DFT results

Q: What does r2SCAN meta-GGA give for an O atom (bonded to 4 Zn; 3.04 Å from the defect) at an O vacancy holding one H (charge +1; as H on metal; the missing O was bonded to 2 In and 2 Zn; nearest metals Zn at 1.8 Å, In at 2.1 Å, In at 2.3 Å, Zn at 2.5 Å and In at 3.1 Å) in amorphous In-Ga-Zn oxide (In:Ga:Zn = 1:1:2) (remark: not checked against measurements; a learned potential made the glass; without the cell's charged background, about 0.2 eV higher per unit of positive charge; with the core hole its sign may differ)?
A: The initial-state O 1s core-level shift (CLS) from the mean O binding energy in the defect-free film is 0.07 eV and the O 1s binding energy shift in the initial-state approximation, relative to the same atom without the defect is 0.07 eV.

Q: What does r2SCAN meta-GGA give for an O atom (of a hydroxyl; neighbours In at 2.24 Å (which has 6 O), In at 2.25 Å (6 O), In at 2.25 Å (5 O); H at 0.977 Å; 0.98 Å from the defect) at interstitial H (charge +1; as a hydroxyl; nearest metals In at 2.8 Å, In at 2.8 Å, Ga at 2.8 Å, In at 2.9 Å and Ga at 2.9 Å) in a-InGaZnO4 at a low density of 4.75 g/cm³ (remark: not checked against measurements; a learned potential made the glass; without the cell's charged background, about 0.2 eV higher per unit of positive charge; with the core hole its sign may differ)?
A: The initial-state O 1s core-level shift (CLS) from the mean O binding energy in the defect-free film is 1.18 eV and the O 1s binding energy shift in the initial-state approximation, relative to the same atom without the defect is 1.68 eV.

Task: estimate the r2SCAN meta-GGA result for an O atom (bonded to 3 In and 1 Zn; 3.50 Å from the defect) at interstitial H (charge -1; as a hydroxyl; nearest metals Zn at 2.5 Å, In at 2.6 Å, In at 2.7 Å, Zn at 2.8 Å and In at 2.8 Å) in amorphous In-Zn oxide (In:Zn = 1:1) (remark: not checked against measurements; a learned potential made the glass; it may ionize in a larger cell; metals trap two of the electrons, and in HSE06 such forms are almost never as stable as charge +1; includes a lasting rearrangement of the glass; without the cell's charged background, about 0.2 eV higher per unit of positive charge; with the core hole its sign may differ).
Answer: initial-state O 1s core-level shift (CLS) from the mean O binding energy in the defect-free film 0.08 eV and O 1s binding energy shift in the initial-state approximation, relative to the same atom without the defect -0.42 eV

Q: What does r2SCAN meta-GGA give for an O atom (bonded to 3 In and 1 Zn; to 3 In and 2 Zn without the defect; 3.16 Å from the defect) at an O vacancy (charge 0; the missing O was bonded to 1 In and 2 Zn; nearest metals In at 1.2 Å, Zn at 2.3 Å, Zn at 2.4 Å, In at 3.0 Å and Zn at 3.1 Å) in non-crystalline In–Ga–Zn oxide with [In]:[Ga]:[Zn] = 2:1:3 (remark: not checked against measurements; a learned potential made the glass; includes a lasting rearrangement of the glass; with the core hole its sign may differ)?
A: The initial-state O 1s core-level shift (CLS) from the mean O binding energy in the defect-free film is 0.18 eV and the O 1s binding energy shift in the initial-state approximation, relative to the same atom without the defect is -0.20 eV.

Q: What does r2SCAN meta-GGA give for an O atom (bonded to 2 In and 1 Ga; 3.28 Å from the defect) at interstitial H (charge -1; as a hydroxyl; nearest metals In at 2.6 Å, Ga at 2.6 Å, In at 2.8 Å, In at 2.8 Å and In at 3.1 Å) in non-crystalline In-Ga oxide of metal composition In:Ga = 3:1 (remark: not checked against measurements; a learned potential made the glass; it may ionize in a larger cell; metals trap two of the electrons, and in HSE06 such forms are almost never as stable as charge +1; includes a lasting rearrangement of the glass; without the cell's charged background, about 0.2 eV higher per unit of positive charge; with the core hole its sign may differ)?
A: The initial-state O 1s core-level shift (CLS) from the mean O binding energy in the defect-free film is -0.47 eV and the O 1s binding energy shift in the initial-state approximation, relative to the same atom without the defect is -0.23 eV.

Q: What does r2SCAN meta-GGA give for an O atom (bonded to 2 Ga and 1 Zn; 3.77 Å from the defect) at an O vacancy (charge 0; the missing O was bonded to 2 In and 2 Zn; nearest metals Zn at 1.6 Å, Zn at 1.7 Å, In at 1.9 Å, In at 2.6 Å and Ga at 3.4 Å) in non-crystalline In–Ga–Zn oxide with [In]:[Ga]:[Zn] = 2:1:2 (remark: not checked against measurements; a learned potential made the glass; with the core hole its sign may differ)?
A: The initial-state O 1s core-level shift (CLS) from the mean O binding energy in the defect-free film is -0.20 eV and the O 1s binding energy shift in the initial-state approximation, relative to the same atom without the defect is -0.11 eV.

Task: estimate the r2SCAN meta-GGA result for an O atom (bonded to 4 In; 3.82 Å from the defect) at an O vacancy (charge +2; the missing O was bonded to 3 In; nearest metals In at 2.2 Å, In at 2.2 Å, In at 2.8 Å, In at 3.3 Å and In at 3.6 Å) in amorphous In-Zn oxide (In:Zn = 2:1) (remark: not checked against measurements; a learned potential made the glass; includes a lasting rearrangement of the glass; without the cell's charged background, about 0.2 eV higher per unit of positive charge; with the core hole its sign may differ).
Answer: initial-state O 1s core-level shift (CLS) from the mean O binding energy in the defect-free film 0.01 eV and O 1s binding energy shift in the initial-state approximation, relative to the same atom without the defect -0.12 eV

Task: estimate the r2SCAN meta-GGA result for an O atom (bonded to 4 Zn; to 1 In and 3 Zn without the defect; 3.79 Å from the defect) at an O vacancy (charge 0; the missing O was bonded to 3 In and 2 Zn; nearest metals In at 1.5 Å, Zn at 2.2 Å, Zn at 2.3 Å, In at 2.6 Å and In at 2.6 Å) in non-crystalline In-Zn oxide of metal composition In:Zn = 1:5 (remark: not checked against measurements; a learned potential made the glass; with the core hole its sign may differ).
Answer: initial-state O 1s core-level shift (CLS) from the mean O binding energy in the defect-free film -0.04 eV and O 1s binding energy shift in the initial-state approximation, relative to the same atom without the defect 0.19 eV

Q: What does r2SCAN meta-GGA give for an O atom (bonded to 1 In, 1 Ga and 2 Zn; 3.65 Å from the defect) at an O vacancy (charge +2; the missing O was bonded to 2 In and 2 Zn; nearest metals In at 2.4 Å, Zn at 2.5 Å, Zn at 2.5 Å, In at 2.7 Å and Zn at 3.0 Å) in non-crystalline In–Ga–Zn oxide with [In]:[Ga]:[Zn] = 5:1:3 (remark: not checked against measurements; a learned potential made the glass; without the cell's charged background, about 0.2 eV higher per unit of positive charge; with the core hole its sign may differ)?
A: The initial-state O 1s core-level shift (CLS) from the mean O binding energy in the defect-free film is 0.62 eV and the O 1s binding energy shift in the initial-state approximation, relative to the same atom without the defect is 0.12 eV.

Q: What does r2SCAN meta-GGA give for an O atom (bonded to 1 Ga and 3 Zn; 2.85 Å from the defect) at an O vacancy holding two H (charge +2; as one H on metal and a hydroxyl; the missing O was bonded to 2 Ga and 1 Zn; nearest metals Ga at 1.4 Å, Zn at 1.9 Å, Ga at 2.3 Å, Zn at 3.6 Å and Zn at 3.6 Å) in non-crystalline Ga-Zn oxide of metal composition Ga:Zn = 1:5 (remark: not checked against measurements; a learned potential made the glass; includes a lasting rearrangement of the glass; without the cell's charged background, about 0.2 eV higher per unit of positive charge; with the core hole its sign may differ)?
A: The initial-state O 1s core-level shift (CLS) from the mean O binding energy in the defect-free film is 0.21 eV and the O 1s binding energy shift in the initial-state approximation, relative to the same atom without the defect is 0.16 eV.

Task: estimate the r2SCAN meta-GGA result for an O atom (bonded to 1 Ga and 3 Zn; 2.84 Å from the defect) at an O vacancy (charge 0; the missing O was bonded to 1 In and 3 Zn; nearest metals Zn at 1.5 Å, Zn at 1.7 Å, Zn at 1.8 Å, In at 2.3 Å and Zn at 3.3 Å) in non-crystalline In–Ga–Zn oxide with [In]:[Ga]:[Zn] = 1:1:4 (remark: not checked against measurements; a learned potential made the glass; with the core hole its sign may differ).
Answer: initial-state O 1s core-level shift (CLS) from the mean O binding energy in the defect-free film -0.19 eV and O 1s binding energy shift in the initial-state approximation, relative to the same atom without the defect 0.19 eV

Task: estimate the r2SCAN meta-GGA result for an O atom (bonded to 2 In and 1 Zn; to 3 In and 1 Zn without the defect; 3.66 Å from the defect) at interstitial H (charge -1; as a hydroxyl; nearest metals Zn at 2.4 Å, Zn at 2.4 Å, In at 2.5 Å, In at 2.6 Å and Zn at 3.4 Å) in amorphous In-Zn oxide (In:Zn = 1:3) (remark: not checked against measurements; a learned potential made the glass; it may ionize in a larger cell; metals trap two of the electrons, and in HSE06 such forms are almost never as stable as charge +1; without the cell's charged background, about 0.2 eV higher per unit of positive charge; with the core hole its sign may differ).
Answer: initial-state O 1s core-level shift (CLS) from the mean O binding energy in the defect-free film -0.33 eV and O 1s binding energy shift in the initial-state approximation, relative to the same atom without the defect -0.63 eV

Q: What does r2SCAN meta-GGA give for an O atom (bonded to 1 Ga and 2 Zn; 1.58 Å from the defect) at interstitial H (charge -1; as a hydroxyl; nearest metals Zn at 2.4 Å, Ga at 2.4 Å, Zn at 2.4 Å, Zn at 2.7 Å and Zn at 2.7 Å) in amorphous Ga-Zn oxide (Ga:Zn = 1:2) (remark: not checked against measurements; a learned potential made the glass; metals trap two of the electrons, and in HSE06 such forms are almost never as stable as charge +1; without the cell's charged background, about 0.2 eV higher per unit of positive charge; with the core hole its sign may differ)?
A: The initial-state O 1s core-level shift (CLS) from the mean O binding energy in the defect-free film is -0.32 eV and the O 1s binding energy shift in the initial-state approximation, relative to the same atom without the defect is -0.14 eV.

Task: estimate the r2SCAN meta-GGA result for an O atom (bonded to 2 In and 2 Zn; 3.44 Å from the defect) at an O vacancy holding two H (charge 0; as two H on metals; the missing O was bonded to 3 In and 1 Zn; nearest metals In at 2.1 Å, In at 2.2 Å, Zn at 2.3 Å, In at 3.1 Å and In at 3.2 Å) in non-crystalline In–Ga–Zn oxide with [In]:[Ga]:[Zn] = 10:1:1 (remark: not checked against measurements; a learned potential made the glass; with the core hole its sign may differ).
Answer: initial-state O 1s core-level shift (CLS) from the mean O binding energy in the defect-free film -0.42 eV and O 1s binding energy shift in the initial-state approximation, relative to the same atom without the defect -0.40 eV

Task: estimate the r2SCAN meta-GGA result for an O atom (bonded to 3 Ga; 3.90 Å from the defect) at interstitial H (charge +1; as a hydroxyl; nearest metals Ga at 2.5 Å, Ga at 2.5 Å, Ga at 2.7 Å, Ga at 3.3 Å and Ga at 3.5 Å) in non-crystalline In-Ga oxide of metal composition In:Ga = 1:2 (remark: not checked against measurements; a learned potential made the glass; without the cell's charged background, about 0.2 eV higher per unit of positive charge; with the core hole its sign may differ).
Answer: initial-state O 1s core-level shift (CLS) from the mean O binding energy in the defect-free film 0.35 eV and O 1s binding energy shift in the initial-state approximation, relative to the same atom without the defect 0.11 eV

Q: What does r2SCAN meta-GGA give for an O atom (bonded to 1 In and 2 Ga; 2.79 Å from the defect) at an O vacancy holding one H (charge -1; as H on metal; the missing O was bonded to 1 In and 2 Ga; nearest metals Ga at 1.6 Å, Ga at 2.2 Å, In at 2.5 Å, Ga at 2.7 Å and Ga at 3.5 Å) in non-crystalline In–Ga–Zn oxide with [In]:[Ga]:[Zn] = 2:3:1 (remark: not checked against measurements; a learned potential made the glass; it may ionize in a larger cell; metals trap two of the electrons, and in HSE06 such forms are almost never as stable as charge +1; without the cell's charged background, about 0.2 eV higher per unit of positive charge; with the core hole its sign may differ)?
A: The initial-state O 1s core-level shift (CLS) from the mean O binding energy in the defect-free film is 0.21 eV and the O 1s binding energy shift in the initial-state approximation, relative to the same atom without the defect is 0.15 eV.

Q: What does r2SCAN meta-GGA give for an O atom (bonded to 3 In; 3.22 Å from the defect) at interstitial H (charge +1; as a hydroxyl; nearest metals Zn at 2.5 Å, In at 2.7 Å, In at 2.8 Å, In at 3.2 Å and In at 3.2 Å) in non-crystalline In–Ga–Zn oxide with [In]:[Ga]:[Zn] = 2:1:1 (remark: not checked against measurements; a learned potential made the glass; without the cell's charged background, about 0.2 eV higher per unit of positive charge; with the core hole its sign may differ)?
A: The initial-state O 1s core-level shift (CLS) from the mean O binding energy in the defect-free film is 0.09 eV and the O 1s binding energy shift in the initial-state approximation, relative to the same atom without the defect is 0.06 eV.

Q: What does r2SCAN meta-GGA give for an O atom (bonded to 3 Ga; 1.99 Å from the defect) at interstitial H (charge +1; as a hydroxyl; nearest metals Ga at 2.4 Å, Ga at 2.6 Å, In at 2.7 Å, Ga at 2.9 Å and Ga at 3.6 Å) in non-crystalline In-Ga oxide of metal composition In:Ga = 1:5 (remark: not checked against measurements; a learned potential made the glass; without the cell's charged background, about 0.2 eV higher per unit of positive charge; with the core hole its sign may differ)?
A: The initial-state O 1s core-level shift (CLS) from the mean O binding energy in the defect-free film is -0.13 eV and the O 1s binding energy shift in the initial-state approximation, relative to the same atom without the defect is 0.10 eV.

Q: What does r2SCAN meta-GGA give for an O atom (bonded to 3 In and 1 Ga; 2.94 Å from the defect) at interstitial H (charge -1; as a hydroxyl; nearest metals Ga at 2.5 Å, In at 2.6 Å, Ga at 2.8 Å, In at 3.2 Å and In at 3.3 Å) in non-crystalline In-Ga oxide of metal composition In:Ga = 1:1 (remark: not checked against measurements; a learned potential made the glass; metals trap two of the electrons, and in HSE06 such forms are almost never as stable as charge +1; without the cell's charged background, about 0.2 eV higher per unit of positive charge; with the core hole its sign may differ)?
A: The initial-state O 1s core-level shift (CLS) from the mean O binding energy in the defect-free film is 0.04 eV and the O 1s binding energy shift in the initial-state approximation, relative to the same atom without the defect is 0.10 eV.

Q: What does r2SCAN meta-GGA give for an O atom (neighbours Ga at 1.82 Å (which has 4 O), Ga at 1.96 Å (6 O), Zn at 1.97 Å (5 O)) in non-crystalline In–Ga–Zn oxide with [In]:[Ga]:[Zn] = 1:2:1 (quenched structure 3, no defects) (remark: not checked against measurements; a learned potential made the glass)?
A: The initial-state O 1s core-level shift (CLS) from the mean O binding energy in the defect-free film is -0.17 eV.

Q: What does r2SCAN meta-GGA give for an O atom (bonded to 2 Ga and 1 Zn; 3.47 Å from the defect) at an O vacancy holding two H (charge 0; as two H on metals; the missing O was bonded to 1 In and 3 Zn; nearest metals Zn at 1.9 Å, Zn at 2.1 Å, In at 2.1 Å, Zn at 2.8 Å and Zn at 3.3 Å) in non-crystalline In–Ga–Zn oxide with [In]:[Ga]:[Zn] = 3:1:1 (remark: not checked against measurements; a learned potential made the glass; with the core hole its sign may differ)?
A: The initial-state O 1s core-level shift (CLS) from the mean O binding energy in the defect-free film is -0.31 eV and the O 1s binding energy shift in the initial-state approximation, relative to the same atom without the defect is -0.09 eV.

Q: What does r2SCAN meta-GGA give for an O atom (bonded to 1 Ga and 2 Zn; 2.77 Å from the defect) at interstitial H (charge -1; as H on metal; nearest metals Zn at 1.6 Å, Zn at 1.7 Å, Ga at 2.3 Å, Zn at 2.9 Å and Zn at 3.0 Å) in non-crystalline In–Ga–Zn oxide with [In]:[Ga]:[Zn] = 1:3:6 (remark: not checked against measurements; a learned potential made the glass; usually not the lowest form at this charge; without the cell's charged background, about 0.2 eV higher per unit of positive charge; with the core hole its sign may differ)?
A: The initial-state O 1s core-level shift (CLS) from the mean O binding energy in the defect-free film is -0.31 eV and the O 1s binding energy shift in the initial-state approximation, relative to the same atom without the defect is 0.00 eV.

Task: estimate the r2SCAN meta-GGA result for an O atom (bonded to 3 In and 1 Zn; 3.45 Å from the defect) at interstitial H (charge -1; as a hydroxyl; nearest metals In at 2.6 Å, In at 2.8 Å, Zn at 2.8 Å, In at 2.9 Å and Zn at 3.0 Å) in amorphous In-Ga-Zn oxide (In:Ga:Zn = 4:2:3) (remark: not checked against measurements; a learned potential made the glass; it may ionize in a larger cell; metals trap two of the electrons, and in HSE06 such forms are almost never as stable as charge +1; without the cell's charged background, about 0.2 eV higher per unit of positive charge; with the core hole its sign may differ).
Answer: initial-state O 1s core-level shift (CLS) from the mean O binding energy in the defect-free film 0.12 eV and O 1s binding energy shift in the initial-state approximation, relative to the same atom without the defect 0.00 eV